{"formula": "InGa3Te2Se2", "sg": "P3m1", "case": "Si substituting for In, 1 in 4", "xc": "r2SCAN+D3(BJ)", "lattice constant a [Å]": 3.980, "lattice constant c [Å]": 16.51, "mean distance from the doped site to its 4 nearest neighbours [Å]": 2.383, "change in volume per atom [%]": -1.259}